compound, space group, case, theory, remark, result
LiSbSe2, Cm, "(010) surface, 11.4 Å film", DFT-PBEsol, -, electron affinity 4.41 eV
(110)-oriented Ni2Cu3 surface, I4/mmm, 7.0 Å thick film, DFT-PBE, doubtful, density of states within about 0.2 eV of the Fermi level 1.000 states/eV per atom